Computed values

Calculations on MgHf<sub>2</sub>Ni<sub>4</sub>Al(10-10) surface (P-3m1) (slab thickness = 3.6 Å) with GGA-PBEsol yield a workfunction of 3.86 eV.

Calculations on a neutral Ga interstitial (Ga<sub>i</sub>) in SrAg<sub>2</sub>InGa (Imm2) (supercell of 25 atoms) with HSE yield a near-Fermi-level density of states (DOS, window half-width ≈ 0.4 eV) of 0.342 states/eV per atom.

Calculations on an Ir atom occupying a Ca lattice site (IrCa) in burnt lime (CaO) (1 in every 16 substituted) with rev-vdW-DF2 yield a calculated E<sub>gap</sub> (HOMO-LUMO) of 0.599 eV.

With r²SCAN, we obtain for a Ti atom occupying a Zr lattice site (TiZr) in ZrPdGe (Pnma) (doped with 12.5% titanium) a calculated E<sub>gap</sub> (HOMO-LUMO) of 0.000 eV.

Calculations on TaW<sub>2</sub>Mo(010) surface (Imm2) (slab thickness = 11.2 Å) with optB86b-vdW yield a calculated E<sub>g</sub> of 0.00 eV.

Calculations on a Ga atom occupying a Si lattice site (GaSi) (site 2 of 2) in MoSi<sub>3</sub>C<sub>4</sub> (Pmm2) (doped with 8.33% gallium) with GGA-PBEsol yield a near-Fermi-level density of states (DOS, window half-width ≈ 0.4 eV) of 0.343 states/eV per atom.

Calculations on V6RhPd (Pm-3) with r2SCAN+SOC yield a near-Fermi-level density of states (DOS, window half-width ≈ 0.4 eV) of 1.084 states/eV per atom.

With optB86b-vdW+U, we obtain for the (11-20) surface of FrCrSe2 (R-3m) (3.9 Å film) a maximum atom-resolved spin moment of 3.525 Bohr magnetons.

With GGA-PBEsol, we obtain for a (11-20)-cut slab of dititanium trioxide (Ti<sub>2</sub>O<sub>3</sub>) (≈8 Å thick, O → S substitution at the outermost O sites) a near-Fermi-level density of states (DOS, window half-width ≈ 0.2 eV) of 0.509 states/eV per atom.

Calculations on NbWSSe<sub>3</sub> (Pmn2<sub>1</sub>) with r2SCAN+D3(BJ) yield a near-Fermi-level density of states (DOS, window half-width ≈ 0.4 eV) of 0.390 states/eV per atom.

With HSE03, we obtain for AuCu<sub>2</sub>NiSn<sub>2</sub>(100) surface (C2/m) (slab thickness = 13.0 Å) a calculated E<sub>g</sub> of 0.00 eV.

Calculations on O substituting for B in Sc2CrIr5B2 (P4/mbm) (1 in 8) with HISS yield a net spin magnetisation per cell of 10.73 Bohr magnetons and a maximum atom-resolved spin moment of 3.051 Bohr magnetons.

Calculations on TaV2N (C2/m) with r²SCAN yield a near-Fermi-level density of states (DOS, window half-width ≈ 0.2 eV) of 0.507 states/eV per atom and a Fermi velocity averaged over the Fermi surface of 3.477 10⁵ m/s.

Calculations on a vanadium atom occupying a Te lattice site (site 3 of 3) in α-diarsenic tritelluride (C2/m) (1 in every 18 substituted) with HSE06+D3(BJ) yield a maximum atom-resolved spin moment of 2.212 Bohr magnetons.

With GGA-PBEsol, we obtain for MgCu2TiS4 (I-4) a calculated E<sub>g</sub> of 0.94 eV.

Calculations on Au<sub>3</sub>InGaSb(100) surface (P2<sub>1</sub>/m) (slab thickness = 7.7 Å) with rev-vdW-DF2 (remark: doubtful: it includes the strain energy of another functional's geometry) yield a surface energy γ of 0.78 J m-2.

Calculations on the (110) surface of Pd8AgGa2 (C2/m) (11.4 Å film) with r2SCAN-L (remark: doubtful: it includes the strain energy of another functional's geometry) yield a surface energy γ of 1.43 J m-2.

Calculations on Nb<sub>2</sub>Au<sub>3</sub>(110) surface (I4/mmm) (slab thickness = 4.1 Å) with r²SCAN yield a surface energy γ of 1.68 J m-2.

With DFT-LDA, we obtain for CsCaHF<sub>2</sub> (P4/mmm) a C<sub>44</sub> of 23.52 GPa, a Poisson's ratio ν<sub>H</sub> in the Hill approximation of 0.242, a longitudinal sound velocity v<sub>l</sub> (polycrystalline) of 4.702 km/s, a transverse elastic wave velocity in the polycrystal of 2.743 km/s and a θ<sub>D</sub>^el of 350.2 K.

With r2SCAN+D3(BJ)+SOC, we obtain for GeSeTe (C2/m) an average volume per atom of 29.3 Å³/atom.

With HSE, we obtain for a neutral P-on-N antisite (PN) in Ga<sub>2</sub>AlN<sub>2</sub>P (Imm2) (supercell of 30 atoms) a calculated largest E<sub>g</sub> near the Fermi energy of 1.251 eV and a calculated E<sub>gap</sub> (HOMO-LUMO) of 1.251 eV.

With r²SCAN, we obtain for a neutral Rh-on-Cu antisite (RhCu) in RhCu (I4<sub>1</sub>/amd) (supercell of 32 atoms) a near-Fermi-level density of states (DOS, window half-width ≈ 0.4 eV) of 1.119 states/eV per atom.

With optPBE-vdW, we obtain for Y8As3Te4Se (R-3m) a near-Fermi-level density of states (DOS, window half-width ≈ 0.4 eV) of 0.413 states/eV per atom.

Calculations on La<sub>3</sub>Co(001) surface (Pnma) (slab thickness = 16.2 Å) with AM05 yield a workfunction of 1.56 eV.